Task: estimate the DFT (r2SCAN) result for α-LiAlO2 (R-3m).
Answer: electron band mass 0.54 mₑ

Task: estimate the DFT (r2SCAN) result for monoclinic Li14Cd4O9 (C2/m).
Answer: electron band mass 0.73 mₑ

Q: What does HSE06 with spin-orbit coupling where it matters give for double perovskite Ba2LuSbO6 (carriers: electrons)?
A: The electron band mass is 0.36 mₑ.

Task: estimate the DFT (r2SCAN) result for wurtzite-derived Zn3MoN4.
Answer: electron band mass 1.96 mₑ

Task: estimate the r2SCAN+D4 result for orthorhombic CuHgSI (Pmc21).
Answer: electron band mass 0.23 mₑ

Task: estimate the r2SCAN+rVV10 result for trigonal SbTeI (P3m1).
Answer: electron band mass 0.46 mₑ

Q: What does r2SCAN+rVV10 give for trigonal Ag2ZnTeI2 (P3m1)?
A: The electron band mass is 0.17 mₑ.

Q: What does DFT (r2SCAN) give for monoclinic TcAlGe (C2/m)?
A: The electron band mass is 0.51 mₑ.